Relaxed structures from a DFT study of these cases:
- a 2-atom Sn cluster on α-cristobalite SiO2(101) with 2.4 OSiMe3 and 2.4 OH per nm²
- a single Sn adatom on α-cristobalite SiO2(101) with 2.4 OSiMe3 and 2.4 OH per nm²
- a 3-atom Sn cluster on α-cristobalite SiO2(101) with 2.4 OSiMe3 and 2.4 OH per nm²
- a 4-atom Sn cluster on α-cristobalite SiO2(101) with 2.4 OSiMe3 and 2.4 OH per nm²
- a 5-atom Sn cluster on α-cristobalite SiO2(101) with 2.4 OSiMe3 and 2.4 OH per nm²
- a 6-atom Sn cluster on α-cristobalite SiO2(101) with 2.4 OSiMe3 and 2.4 OH per nm²

They can include metastable forms and reference structures, such as a clean host or a free molecule. Learned potentials proposed many of the starting structures, and made any amorphous part.

A slab (C12H48O64Si36Sn2, net moment 2 μB), relaxed in rev-vdW-DF2 with the first 40 atoms held:
162
Lattice="12.8567 0 0 -2.0524 12.6918 0 0 0 30.6" pbc="T T F"
H 7.08 2.814 2
H 3.353 5.987 2
H -0.375 9.16 2
H 8.755 12.333 2
H 1.73 0.184 2.474
H 10.859 3.357 2.474
H 7.132 6.53 2.474
H 3.405 9.703 2.474
O 5.86 1.102 3.332
O 2.133 4.275 3.332
O 11.262 7.448 3.332
O 7.535 10.621 3.332
Si 6.589 2.542 3.355
Si 2.862 5.715 3.355
Si -0.866 8.888 3.355
Si 8.264 12.061 3.355
Si 2.254 0.294 3.843
O 9.266 0.518 3.774
Si 11.383 3.467 3.843
O 5.539 3.691 3.774
Si 7.656 6.64 3.843
O 1.812 6.864 3.774
Si 3.929 9.813 3.843
O 10.942 10.037 3.774
O 0 2.816 3.898
O 9.129 5.989 3.898
O 5.402 9.162 3.898
O 1.675 12.335 3.898
Si 5.232 0.017 4.345
O 2.383 1.84 4.29
Si 1.505 3.19 4.345
O 11.512 5.013 4.29
Si 10.634 6.363 4.345
O 7.785 8.186 4.29
Si 6.907 9.536 4.345
O 4.058 11.358 4.29
O 7.806 2.577 4.414
O 4.078 5.75 4.414
O 0.351 8.923 4.414
O 9.48 12.096 4.414
Si 9.106 1.721 4.85
O 10.42 2.672 4.892
Si 5.377 4.888 4.864
O 6.689 5.846 4.892
Si 1.649 8.061 4.859
O 2.961 9.018 4.894
Si 10.778 11.232 4.872
O -0.764 12.187 4.893
O 5.284 0.641 5.848
O 10.689 7.01 5.841
O 1.564 3.81 5.854
O 6.897 10.142 5.871
O 8.871 1.115 6.33
O 1.419 7.442 6.341
O 5.163 4.271 6.351
O 10.561 10.639 6.372
O 9.538 5.089 7.187
Si 4.809 0.222 7.341
O 0.482 1.878 7.273
Si 10.207 6.568 7.329
O 5.789 8.258 7.336
O 2.082 11.431 7.259
Si 1.111 3.376 7.353
Si 6.449 9.742 7.39
O 11.093 0.546 7.683
Si 9.603 1.177 7.774
O 7.357 3.699 7.77
Si 5.855 4.316 7.823
O 3.598 6.855 7.771
Si 2.106 7.483 7.812
O -0.139 10.064 7.823
O 3.68 1.261 7.869
O -0.03 4.399 7.897
O 9.093 7.608 7.889
Si -1.65 10.671 7.868
O 5.355 10.785 8.003
Si 12.555 0.895 8.313
O 9.735 2.703 8.335
Si 8.861 4.074 8.268
Si 1.374 10.4 8.296
O 6.053 0.286 8.378
O 2.354 3.455 8.399
O 5.968 5.842 8.38
O 11.455 6.58 8.37
Si 5.076 7.208 8.362
O 2.218 9.018 8.361
O 7.723 9.796 8.398
O -1.531 12.19 8.453
O 8.704 0.301 8.785
O 4.964 3.416 8.834
O 1.203 6.609 8.83
Si 3.602 2.526 8.893
Si -0.14 5.689 8.885
Si 8.952 8.867 8.919
O 10.312 9.767 8.874
Si 5.28 12.129 8.924
O 12.465 1.544 9.806
O 8.916 4.713 9.771
O 1.436 10.999 9.838
H 12.112 2.447 9.893
H 8.364 5.494 9.948
O 5.055 7.749 9.893
H 0.987 11.84 10.046
H 4.341 8.338 10.235
O 3.386 1.967 10.395
O -0.328 5.181 10.41
O 8.694 8.318 10.411
O 5.128 11.869 10.519
H 7.928 2.362 10.579
H -0.169 8.193 10.7
H 10.946 7.888 10.877
H 6.266 1.992 11.084
H 3.421 5.025 11.084
H 10.181 0.84 11.21
H 6.594 6.141 11.208
H 6.16 9.708 11.215
H 7.988 11.769 11.295
C 7.322 1.93 11.386
C -0.942 7.798 11.381
H 0.767 3.25 11.627
H 4.977 4.303 11.555
Si 7.831 0.161 11.742
C 9.706 0.016 11.762
C 3.914 4.383 11.831
Si 3.17 2.668 11.913
Si -0.507 6.043 11.85
Si 7.965 8.108 11.906
Sn 2.579 9.698 11.867
C 7.301 6.362 12.023
H 8.084 5.592 12.055
H 0.977 1.571 12.169
H 10.143 4.97 12.223
H 1.901 6.559 12.205
C 6.593 9.342 12.153
C 1.346 2.601 12.298
H 7.464 2.568 12.273
H -0.952 8.454 12.265
H 5.781 8.88 12.739
H 6.973 10.201 12.721
H 10.095 0.036 12.793
H 3.858 4.896 12.804
C 11.066 5.083 12.81
C 1.093 6.124 12.814
H 3.873 0.566 13.023
H 11.454 4.073 13.015
H 6.731 6.277 12.963
H 9.706 9.393 13.142
C 4.073 1.639 13.183
H 5.159 1.793 13.164
H 1.43 5.153 13.194
H 1.148 2.903 13.338
C 9.208 8.419 13.271
H 3.951 12.248 13.334
H 9.978 7.644 13.357
C 5.048 12.295 13.372
H 0.941 6.793 13.678
H 5.416 11.311 13.689
H 10.82 5.549 13.776
Sn 0.833 10.573 13.865
H 7.373 0.33 14.155
H 3.711 1.894 14.192
H 8.659 8.454 14.227

A slab (C12H48O64Si36Sn3), relaxed in r2SCAN+rVV10 with the first 40 atoms held:
163
Lattice="12.8567 0 0 -2.0524 12.6918 0 0 0 30.6" pbc="T T F"
H 7.08 2.814 2
H 3.353 5.987 2
H -0.375 9.16 2
H 8.755 12.333 2
H 1.73 0.184 2.474
H 10.859 3.357 2.474
H 7.132 6.53 2.474
H 3.405 9.703 2.474
O 5.86 1.102 3.332
O 2.133 4.275 3.332
O 11.262 7.448 3.332
O 7.535 10.621 3.332
Si 6.589 2.542 3.355
Si 2.862 5.715 3.355
Si -0.866 8.888 3.355
Si 8.264 12.061 3.355
Si 2.254 0.294 3.843
O 9.266 0.518 3.774
Si 11.383 3.467 3.843
O 5.539 3.691 3.774
Si 7.656 6.64 3.843
O 1.812 6.864 3.774
Si 3.929 9.813 3.843
O 10.942 10.037 3.774
O 0 2.816 3.898
O 9.129 5.989 3.898
O 5.402 9.162 3.898
O 1.675 12.335 3.898
Si 5.232 0.017 4.345
O 2.383 1.84 4.29
Si 1.505 3.19 4.345
O 11.512 5.013 4.29
Si 10.634 6.363 4.345
O 7.785 8.186 4.29
Si 6.907 9.536 4.345
O 4.058 11.358 4.29
O 7.806 2.577 4.414
O 4.078 5.75 4.414
O 0.351 8.923 4.414
O 9.48 12.096 4.414
Si 9.104 1.723 4.832
Si 5.377 4.892 4.847
Si 1.648 8.069 4.841
O 10.41 2.671 4.864
O 6.681 5.846 4.864
O 2.956 9.015 4.863
Si 10.778 11.235 4.855
O -0.775 12.191 4.863
O 5.282 0.627 5.838
O 1.528 3.801 5.847
O 10.682 7.001 5.827
O 6.923 10.151 5.847
O 8.878 1.126 6.306
O 5.184 4.298 6.335
O 1.427 7.489 6.326
O 10.585 10.644 6.346
O 9.585 5.08 7.202
Si 4.836 0.198 7.327
O 0.488 1.89 7.298
Si 10.239 6.556 7.311
O 5.845 8.246 7.272
Si 6.494 9.724 7.346
O 2.106 11.423 7.264
Si 1.119 3.375 7.351
O 11.092 0.582 7.645
Si 9.598 1.174 7.742
O 3.613 6.933 7.691
O 7.365 3.772 7.758
Si 5.856 4.337 7.804
Si 2.118 7.53 7.781
O -0.122 10.102 7.802
Si -1.631 10.673 7.833
O 3.734 1.244 7.867
O 9.13 7.58 7.877
O 0.011 4.386 7.954
O 5.397 10.743 7.959
O 6.101 0.248 8.325
Si 12.544 0.889 8.289
O 9.694 2.686 8.314
O 2.401 3.443 8.328
Si 8.873 4.074 8.254
O 11.508 6.589 8.301
Si 5.084 7.236 8.281
O 7.76 9.762 8.341
Si 1.377 10.425 8.316
O 5.909 5.851 8.382
O 2.198 9.033 8.382
O -1.564 12.185 8.41
O 8.722 0.267 8.732
Si 3.63 2.527 8.842
O 4.983 3.411 8.79
O 1.251 6.604 8.765
O 10.332 9.752 8.811
Si -0.101 5.726 8.857
Si 8.988 8.855 8.868
Si 5.315 12.09 8.858
O 12.435 1.497 9.787
O 8.941 4.685 9.753
O 5.035 7.828 9.791
O 1.409 11.052 9.814
H 12.066 2.379 9.896
H 8.443 5.487 9.94
H 4.624 8.686 9.929
H 1.069 11.943 9.941
O 3.383 1.997 10.337
O -0.314 5.346 10.403
O 8.714 8.322 10.352
O 5.159 11.751 10.421
H 7.721 2.22 10.62
H -0.021 8.449 10.575
H 11.122 8.093 10.811
H 6.049 1.786 10.972
H 9.981 0.468 11.166
H 6.715 6.064 11.176
H 6.371 9.871 11.22
H 3.837 4.936 11.277
C -0.753 8.039 11.278
C 7.067 1.756 11.364
H 0.909 3.562 11.449
Si 7.615 0.013 11.737
H 2.165 6.772 11.693
H 5.213 3.961 11.795
Si -0.263 6.313 11.766
Si 7.998 8.085 11.827
Si 3.162 2.612 11.867
C 9.458 0.018 12.013
H 0.824 1.894 12.012
C 4.161 4.178 11.996
H 8.22 5.578 11.999
C 7.421 6.32 11.972
C 1.344 2.845 12.147
H -0.764 8.701 12.148
C 6.539 9.211 12.069
H 5.623 8.639 12.231
H 7.82 11.713 12.17
H 7.108 2.382 12.26
C 1.464 6.41 12.45
H 10.43 5.442 12.587
H 3.318 0.359 12.827
H 1.831 5.459 12.831
H 9.693 0.616 12.899
H 6.867 6.228 12.911
H 6.706 9.835 12.948
H 3.615 11.775 12.925
H 4.854 1.205 13.031
H 4.093 4.621 12.993
C 11.447 5.497 12.98
H 9.624 9.503 13.024
C 3.774 1.328 13.062
C 9.244 8.485 13.15
H 1.149 3.194 13.165
H 11.782 4.474 13.167
H 10.098 7.81 13.16
C 4.649 11.995 13.195
H 1.478 7.128 13.277
H 5.098 11.065 13.542
H 11.419 6.02 13.939
H 6.69 0.003 14.034
H 3.492 1.587 14.086
H 8.758 8.433 14.128
Sn 1.006 10.323 14.295
Sn -1.22 12.237 14.93
Sn -1.162 9.638 15.856

A slab (C12H48O64Si36Sn3), relaxed in r2SCAN+rVV10 with the first 40 atoms held:
163
Lattice="12.8567 0 0 -2.0524 12.6918 0 0 0 30.6" pbc="T T F"
H 7.08 2.814 2
H 3.353 5.987 2
H -0.375 9.16 2
H 8.755 12.333 2
H 1.73 0.184 2.474
H 10.859 3.357 2.474
H 7.132 6.53 2.474
H 3.405 9.703 2.474
O 5.86 1.102 3.332
O 2.133 4.275 3.332
O 11.262 7.448 3.332
O 7.535 10.621 3.332
Si 6.589 2.542 3.355
Si 2.862 5.715 3.355
Si -0.866 8.888 3.355
Si 8.264 12.061 3.355
Si 2.254 0.294 3.843
O 9.266 0.518 3.774
Si 11.383 3.467 3.843
O 5.539 3.691 3.774
Si 7.656 6.64 3.843
O 1.812 6.864 3.774
Si 3.929 9.813 3.843
O 10.942 10.037 3.774
O 0 2.816 3.898
O 9.129 5.989 3.898
O 5.402 9.162 3.898
O 1.675 12.335 3.898
Si 5.232 0.017 4.345
O 2.383 1.84 4.29
Si 1.505 3.19 4.345
O 11.512 5.013 4.29
Si 10.634 6.363 4.345
O 7.785 8.186 4.29
Si 6.907 9.536 4.345
O 4.058 11.358 4.29
O 7.806 2.577 4.414
O 4.078 5.75 4.414
O 0.351 8.923 4.414
O 9.48 12.096 4.414
Si 9.104 1.722 4.833
Si 5.378 4.893 4.845
Si 1.648 8.068 4.841
O 10.41 2.671 4.864
O 6.681 5.847 4.864
O 2.956 9.015 4.864
Si 10.778 11.235 4.854
O -0.775 12.191 4.864
O 5.269 0.634 5.836
O 10.665 7.006 5.828
O 6.93 10.153 5.846
O 1.535 3.796 5.85
O 8.885 1.114 6.304
O 5.194 4.295 6.331
O 1.426 7.487 6.326
O 10.591 10.634 6.341
O 9.628 5.063 7.208
Si 4.847 0.188 7.326
O 0.506 1.882 7.306
Si 10.256 6.55 7.321
O 5.87 8.23 7.253
Si 6.51 9.711 7.342
O 2.128 11.408 7.26
Si 1.14 3.366 7.358
O 11.109 0.566 7.635
Si 9.613 1.153 7.739
O 7.39 3.782 7.746
O 3.626 6.929 7.664
Si 5.875 4.33 7.795
Si 2.131 7.521 7.775
O -0.106 10.089 7.788
Si -1.617 10.657 7.824
O 3.738 1.208 7.901
O 9.14 7.544 7.933
O 0.036 4.377 7.968
O 5.406 10.719 7.961
O 6.132 0.243 8.296
Si 12.559 0.873 8.283
O 9.709 2.663 8.31
O 2.429 3.426 8.329
Si 8.901 4.059 8.25
O 11.547 6.598 8.282
Si 5.095 7.229 8.262
O 7.779 9.746 8.333
Si 1.391 10.415 8.309
O 5.911 5.841 8.384
O 2.212 9.023 8.379
O -1.545 12.172 8.398
O 8.747 0.234 8.729
O 5.016 3.381 8.768
O 1.279 6.593 8.77
O 10.353 9.73 8.803
Si 5.328 12.073 8.85
Si 3.657 2.511 8.855
Si -0.08 5.724 8.858
Si 9 8.848 8.889
O 12.451 1.462 9.792
O 8.979 4.658 9.752
O 5.036 7.84 9.764
O 1.412 11.035 9.81
H 12.085 2.344 9.916
H 4.623 8.7 9.888
H 1.125 11.945 9.938
H 8.432 5.418 9.972
O 3.433 2.021 10.368
O -0.312 5.355 10.403
O 8.727 8.384 10.398
O 5.136 11.738 10.408
H 7.725 2.163 10.558
H -0.115 8.477 10.642
H 6.026 1.833 10.905
H 3.739 5.081 10.942
H 6.713 6.058 10.924
H 11.034 8.078 10.889
H 6.336 9.873 11.246
H 9.902 0.374 11.267
C 7.038 1.762 11.308
C -0.831 8.021 11.332
H 0.947 3.647 11.373
H 5.188 4.227 11.479
Si 7.507 0.009 11.739
C 4.14 4.423 11.718
H 2.115 6.837 11.701
Si 3.229 2.803 11.832
Si -0.29 6.296 11.781
C 7.315 6.287 11.808
Si 7.931 8.045 11.816
H 8.1 5.537 11.928
H 0.925 1.998 11.999
C 1.403 2.974 12.101
C 6.491 9.193 12.083
Sn -1.743 11.513 12.128
C 7.28 12.686 12.121
H 7.105 2.417 12.181
H -0.832 8.631 12.246
H 5.569 8.627 12.225
H 7.663 11.695 12.364
C 1.428 6.471 12.469
H 10.428 5.344 12.571
H 4.11 4.971 12.662
H 6.642 6.174 12.663
H 3.383 11.926 12.816
H 1.833 5.546 12.875
H 9.546 0.649 12.972
C 11.44 5.422 12.974
H 6.656 9.795 12.978
H 3.59 0.734 13.135
H 1.18 3.345 13.105
H 11.806 4.405 13.139
C 4.43 11.99 13.117
H 5.042 1.745 13.162
C 3.954 1.762 13.186
H 9.994 7.637 13.169
C 9.1 8.252 13.246
H 1.41 7.213 13.273
H 9.414 9.291 13.371
H 4.765 10.982 13.365
H 11.39 5.922 13.944
H 4.483 12.597 14.023
H 3.645 2.161 14.156
H 8.575 7.966 14.163
Sn 0.054 10.376 14.385
Sn -1.538 12.581 14.649

A slab (C12H48O64Si36Sn3), relaxed in r2SCAN+rVV10 with the first 40 atoms held:
163
Lattice="12.8567 0 0 -2.0524 12.6918 0 0 0 30.6" pbc="T T F"
H 7.08 2.814 2
H 3.353 5.987 2
H -0.375 9.16 2
H 8.755 12.333 2
H 1.73 0.184 2.474
H 10.859 3.357 2.474
H 7.132 6.53 2.474
H 3.405 9.703 2.474
O 5.86 1.102 3.332
O 2.133 4.275 3.332
O 11.262 7.448 3.332
O 7.535 10.621 3.332
Si 6.589 2.542 3.355
Si 2.862 5.715 3.355
Si -0.866 8.888 3.355
Si 8.264 12.061 3.355
Si 2.254 0.294 3.843
O 9.266 0.518 3.774
Si 11.383 3.467 3.843
O 5.539 3.691 3.774
Si 7.656 6.64 3.843
O 1.812 6.864 3.774
Si 3.929 9.813 3.843
O 10.942 10.037 3.774
O 0 2.816 3.898
O 9.129 5.989 3.898
O 5.402 9.162 3.898
O 1.675 12.335 3.898
Si 5.232 0.017 4.345
O 2.383 1.84 4.29
Si 1.505 3.19 4.345
O 11.512 5.013 4.29
Si 10.634 6.363 4.345
O 7.785 8.186 4.29
Si 6.907 9.536 4.345
O 4.058 11.358 4.29
O 7.806 2.577 4.414
O 4.078 5.75 4.414
O 0.351 8.923 4.414
O 9.48 12.096 4.414
Si 9.104 1.722 4.833
Si 5.378 4.893 4.845
Si 1.648 8.068 4.84
O 10.41 2.671 4.864
O 6.681 5.847 4.864
O 2.956 9.015 4.864
Si 10.778 11.235 4.854
O -0.775 12.191 4.864
O 5.271 0.634 5.835
O 10.665 7.007 5.828
O 6.931 10.154 5.846
O 1.533 3.796 5.85
O 8.885 1.114 6.304
O 5.193 4.294 6.331
O 1.426 7.486 6.325
O 10.591 10.634 6.341
O 9.636 5.058 7.208
Si 4.85 0.183 7.325
O 0.51 1.879 7.306
Si 10.26 6.546 7.321
O 5.879 8.222 7.253
Si 6.515 9.706 7.341
O 2.134 11.402 7.255
Si 1.144 3.363 7.359
O 11.112 0.565 7.632
Si 9.615 1.149 7.737
O 7.395 3.781 7.738
O 3.632 6.929 7.657
Si 5.879 4.325 7.792
Si 2.136 7.52 7.772
O -0.103 10.088 7.786
Si -1.614 10.655 7.823
O 3.742 1.199 7.906
O 9.146 7.538 7.939
O 0.041 4.371 7.978
O 5.411 10.709 7.965
Si 8.904 4.057 8.249
O 6.136 0.236 8.295
Si 12.561 0.87 8.283
O 9.708 2.659 8.313
O 2.436 3.423 8.325
O 11.555 6.597 8.276
Si 5.1 7.224 8.261
O 7.786 9.744 8.329
Si 1.395 10.412 8.307
O 5.912 5.833 8.387
O 2.214 9.02 8.38
O -1.544 12.168 8.399
O 8.752 0.227 8.726
O 5.025 3.372 8.765
O 1.289 6.588 8.768
O 10.358 9.728 8.803
Si 5.332 12.066 8.849
Si 3.662 2.507 8.853
Si -0.074 5.725 8.858
Si 9.005 8.846 8.89
O 12.449 1.461 9.791
O 8.976 4.655 9.752
O 5.036 7.834 9.763
O 1.418 11.037 9.805
H 12.08 2.341 9.913
H 4.628 8.697 9.884
H 1.127 11.947 9.931
H 8.436 5.422 9.966
O 3.437 2.02 10.367
O -0.309 5.369 10.405
O 8.728 8.387 10.4
O 5.143 11.734 10.408
H 7.749 2.16 10.565
H -0.099 8.489 10.61
H 6.049 1.831 10.909
H 3.757 5.078 10.941
H 11.051 8.107 10.892
H 6.727 6.048 10.952
H 9.917 0.345 11.261
C 7.061 1.758 11.313
C -0.806 8.044 11.318
H 6.33 9.866 11.257
H 0.958 3.659 11.366
H 5.202 4.217 11.477
Si 7.521 0.002 11.741
C 4.155 4.418 11.716
H 2.135 6.849 11.684
Si 3.235 2.803 11.831
Si -0.273 6.318 11.777
C 7.342 6.282 11.825
Si 7.938 8.046 11.821
H 8.134 5.539 11.93
H 0.924 2.012 11.995
C 1.408 2.986 12.096
C 6.483 9.176 12.086
C 7.295 12.664 12.116
H 7.127 2.41 12.188
H 5.565 8.598 12.21
H -0.783 8.663 12.227
Sn -1.685 11.528 12.155
H 7.67 11.669 12.36
C 1.45 6.487 12.454
H 10.442 5.39 12.587
H 4.128 4.967 12.66
H 6.685 6.164 12.692
H 3.395 11.934 12.825
H 1.851 5.561 12.859
H 9.569 0.624 12.965
C 11.457 5.464 12.983
H 6.632 9.767 12.991
H 3.585 0.73 13.133
H 1.187 3.36 13.098
C 4.444 11.988 13.121
H 5.042 1.734 13.158
C 3.954 1.756 13.183
H 11.815 4.446 13.156
H 10.025 7.702 13.156
C 9.11 8.284 13.243
H 1.438 7.229 13.258
H 9.387 9.333 13.369
H 4.77 10.977 13.367
H 11.417 5.974 13.948
H 4.507 12.594 14.028
H 3.649 2.158 14.154
H 8.605 7.976 14.164
Sn -0.116 10.252 14.527
Sn -1.492 12.603 14.671

A slab (C12H48O64Si36Sn3), relaxed in r2SCAN+rVV10 with the first 40 atoms held:
163
Lattice="12.8567 0 0 -2.0524 12.6918 0 0 0 30.6" pbc="T T F"
H 7.08 2.814 2
H 3.353 5.987 2
H -0.375 9.16 2
H 8.755 12.333 2
H 1.73 0.184 2.474
H 10.859 3.357 2.474
H 7.132 6.53 2.474
H 3.405 9.703 2.474
O 5.86 1.102 3.332
O 2.133 4.275 3.332
O 11.262 7.448 3.332
O 7.535 10.621 3.332
Si 6.589 2.542 3.355
Si 2.862 5.715 3.355
Si -0.866 8.888 3.355
Si 8.264 12.061 3.355
Si 2.254 0.294 3.843
O 9.266 0.518 3.774
Si 11.383 3.467 3.843
O 5.539 3.691 3.774
Si 7.656 6.64 3.843
O 1.812 6.864 3.774
Si 3.929 9.813 3.843
O 10.942 10.037 3.774
O 0 2.816 3.898
O 9.129 5.989 3.898
O 5.402 9.162 3.898
O 1.675 12.335 3.898
Si 5.232 0.017 4.345
O 2.383 1.84 4.29
Si 1.505 3.19 4.345
O 11.512 5.013 4.29
Si 10.634 6.363 4.345
O 7.785 8.186 4.29
Si 6.907 9.536 4.345
O 4.058 11.358 4.29
O 7.806 2.577 4.414
O 4.078 5.75 4.414
O 0.351 8.923 4.414
O 9.48 12.096 4.414
Si 9.104 1.723 4.832
Si 5.378 4.893 4.845
Si 1.648 8.069 4.841
O 10.41 2.671 4.864
O 6.681 5.847 4.864
O 2.956 9.015 4.865
Si 10.778 11.235 4.854
O -0.775 12.191 4.864
O 5.272 0.634 5.836
O 10.667 7.007 5.828
O 6.929 10.153 5.846
O 1.534 3.796 5.85
O 8.884 1.117 6.304
O 5.194 4.295 6.331
O 1.425 7.488 6.326
O 10.591 10.634 6.342
O 9.631 5.061 7.206
Si 4.847 0.186 7.325
O 0.507 1.882 7.308
Si 10.257 6.548 7.32
O 5.872 8.227 7.255
Si 6.511 9.709 7.343
O 2.13 11.405 7.256
Si 1.141 3.366 7.359
O 11.11 0.568 7.63
Si 9.613 1.152 7.738
O 7.392 3.783 7.743
O 3.627 6.931 7.659
Si 5.876 4.328 7.796
Si 2.132 7.521 7.774
O -0.105 10.089 7.788
Si -1.616 10.656 7.825
O 3.739 1.205 7.9
O 9.141 7.54 7.932
O 0.037 4.375 7.973
O 5.407 10.714 7.966
O 6.131 0.239 8.296
Si 12.559 0.871 8.283
O 9.708 2.663 8.31
O 2.431 3.424 8.327
Si 8.902 4.059 8.25
O 11.548 6.596 8.282
Si 5.095 7.227 8.263
O 7.781 9.744 8.333
Si 1.393 10.416 8.308
O 5.911 5.838 8.385
O 2.214 9.023 8.378
O -1.547 12.17 8.398
O 8.748 0.232 8.727
O 5.019 3.377 8.769
O 1.282 6.593 8.771
O 10.355 9.728 8.804
Si 5.329 12.071 8.85
Si 3.658 2.509 8.852
Si -0.078 5.725 8.859
Si 9.002 8.845 8.888
O 12.444 1.463 9.79
O 8.981 4.661 9.751
O 5.032 7.838 9.765
O 1.418 11.04 9.807
H 12.079 2.344 9.911
H 4.617 8.697 9.887
H 1.126 11.949 9.933
H 8.44 5.425 9.966
O 3.43 2.014 10.364
O -0.312 5.36 10.404
O 8.727 8.378 10.396
O 5.141 11.741 10.409
H 7.734 2.172 10.56
H -0.111 8.479 10.642
H 6.04 1.83 10.92
H 6.707 6.051 10.922
H 11.037 8.091 10.902
H 3.745 5.068 10.966
H 9.92 0.396 11.245
H 6.327 9.859 11.233
C 7.056 1.764 11.315
C -0.825 8.026 11.338
H 0.95 3.647 11.372
H 5.19 4.207 11.5
Si 7.532 0.011 11.737
C 4.142 4.402 11.737
H 2.117 6.84 11.717
Si 3.225 2.785 11.834
Si -0.289 6.297 11.784
C 7.309 6.281 11.804
Si 7.928 8.038 11.812
H 8.093 5.531 11.925
H 0.912 1.994 11.985
C 1.398 2.965 12.096
C 6.492 9.191 12.077
C 7.311 12.683 12.094
H 7.126 2.417 12.189
H 5.571 8.628 12.238
Sn -1.668 11.513 12.17
H -0.814 8.634 12.254
H 7.697 11.684 12.302
C 1.427 6.466 12.477
H 10.426 5.345 12.563
H 4.11 4.943 12.685
H 6.638 6.172 12.661
H 3.427 11.925 12.848
H 1.831 5.537 12.875
H 9.586 0.619 12.961
C 11.435 5.424 12.971
H 6.669 9.806 12.961
H 3.589 0.693 13.104
H 1.175 3.33 13.102
H 11.801 4.407 13.136
C 4.478 11.998 13.135
C 3.941 1.723 13.176
H 5.03 1.715 13.162
H 9.991 7.632 13.168
C 9.097 8.249 13.241
H 1.405 7.198 13.29
H 9.411 9.289 13.357
H 4.82 10.995 13.392
H 11.381 5.922 13.941
H 4.539 12.616 14.032
H 3.621 2.102 14.152
H 8.573 7.971 14.161
Sn -0.216 10.175 14.594
Sn -1.478 12.589 14.684

A slab (C12H48O64Si36Sn3), relaxed in r2SCAN+rVV10 with the first 40 atoms held:
163
Lattice="12.8567 0 0 -2.0524 12.6918 0 0 0 30.6" pbc="T T F"
H 7.08 2.814 2
H 3.353 5.987 2
H -0.375 9.16 2
H 8.755 12.333 2
H 1.73 0.184 2.474
H 10.859 3.357 2.474
H 7.132 6.53 2.474
H 3.405 9.703 2.474
O 5.86 1.102 3.332
O 2.133 4.275 3.332
O 11.262 7.448 3.332
O 7.535 10.621 3.332
Si 6.589 2.542 3.355
Si 2.862 5.715 3.355
Si -0.866 8.888 3.355
Si 8.264 12.061 3.355
Si 2.254 0.294 3.843
O 9.266 0.518 3.774
Si 11.383 3.467 3.843
O 5.539 3.691 3.774
Si 7.656 6.64 3.843
O 1.812 6.864 3.774
Si 3.929 9.813 3.843
O 10.942 10.037 3.774
O 0 2.816 3.898
O 9.129 5.989 3.898
O 5.402 9.162 3.898
O 1.675 12.335 3.898
Si 5.232 0.017 4.345
O 2.383 1.84 4.29
Si 1.505 3.19 4.345
O 11.512 5.013 4.29
Si 10.634 6.363 4.345
O 7.785 8.186 4.29
Si 6.907 9.536 4.345
O 4.058 11.358 4.29
O 7.806 2.577 4.414
O 4.078 5.75 4.414
O 0.351 8.923 4.414
O 9.48 12.096 4.414
Si 9.104 1.723 4.833
Si 5.378 4.893 4.844
Si 1.648 8.068 4.839
O 10.41 2.672 4.864
O 6.681 5.847 4.864
O 2.955 9.016 4.864
Si 10.779 11.235 4.854
O -0.775 12.192 4.865
O 5.265 0.638 5.834
O 10.672 7.006 5.827
O 6.93 10.156 5.843
O 1.528 3.795 5.851
O 8.883 1.121 6.306
O 5.195 4.297 6.331
O 1.428 7.474 6.32
O 10.6 10.64 6.347
O 9.64 5.068 7.221
Si 4.84 0.196 7.326
O 0.503 1.897 7.331
Si 10.264 6.557 7.322
O 5.871 8.233 7.251
Si 6.508 9.715 7.339
O 2.117 11.418 7.25
Si 1.143 3.379 7.366
O 11.108 0.574 7.635
Si 9.61 1.156 7.741
O 7.397 3.784 7.732
O 3.637 6.915 7.652
Si 5.883 4.334 7.791
Si 2.147 7.519 7.762
O -0.105 10.097 7.809
Si -1.616 10.666 7.835
O 3.739 1.223 7.903
O 9.148 7.558 7.918
O 0.045 4.395 7.979
O 5.403 10.72 7.959
O 6.13 0.248 8.288
Si 12.552 0.879 8.296
O 9.706 2.666 8.32
O 2.437 3.444 8.328
Si 8.902 4.064 8.255
O 11.555 6.616 8.283
Si 5.101 7.226 8.257
O 2.244 9.029 8.334
O 7.78 9.753 8.326
Si 1.404 10.411 8.304
O 5.928 5.845 8.38
O -1.547 12.18 8.409
O 8.744 0.236 8.73
O 5.026 3.389 8.769
O 1.291 6.612 8.774
O 10.346 9.747 8.814
Si 5.322 12.076 8.844
Si 3.662 2.526 8.854
Si -0.071 5.747 8.864
Si 8.999 8.853 8.884
O 12.421 1.464 9.806
O 8.956 4.659 9.761
O 5.032 7.838 9.759
O 1.473 11.009 9.808
H 12.027 2.336 9.916
H 4.622 8.701 9.877
H 8.431 5.439 9.961
H 0.928 11.77 10.036
O 3.435 2.057 10.375
O -0.305 5.388 10.411
O 8.711 8.371 10.383
O 5.127 11.741 10.402
H 7.65 2.163 10.516
H -0.106 8.484 10.641
H 5.96 1.83 10.899
H 3.708 5.123 10.929
H 11.039 8.117 10.891
H 6.703 6.078 11.008
H 6.353 9.907 11.236
H 9.865 0.387 11.293
C 6.979 1.768 11.283
H 0.932 3.692 11.349
C -0.829 8.051 11.34
H 5.166 4.288 11.47
Si 7.458 0.024 11.731
C 4.117 4.475 11.709
Si 3.218 2.849 11.825
Si -0.316 6.324 11.794
H 2.099 6.847 11.784
Si 7.939 8.076 11.822
H 0.916 2.033 11.927
C 7.337 6.315 11.868
H 8.13 5.57 11.957
C 9.276 0.046 12.149
H 7.061 2.434 12.147
C 1.385 3.011 12.071
C 6.49 9.218 12.068
H -0.823 8.682 12.234
H 5.565 8.65 12.183
Sn -1.118 11.839 12.368
H 10.383 5.365 12.521
C 1.387 6.48 12.528
H 7.618 11.773 12.467
H 4.081 5.029 12.649
H 6.7 6.205 12.751
H 3.331 11.925 12.789
C 11.385 5.437 12.949
H 1.776 5.553 12.944
H 9.442 0.759 12.964
H 6.635 9.81 12.973
H 1.141 3.359 13.078
H 11.744 4.417 13.111
C 4.375 12.001 13.101
H 3.595 0.786 13.153
C 3.928 1.825 13.202
H 5.017 1.831 13.208
H 9.999 7.707 13.188
C 9.137 8.369 13.21
H 9.5 9.4 13.193
H 1.349 7.219 13.334
H 4.717 10.996 13.356
H 11.31 5.922 13.925
H 4.415 12.612 14.005
H 3.582 2.221 14.161
H 8.621 8.223 14.164
Sn 12.321 0.749 14.477
Sn -1.255 11.103 15.019
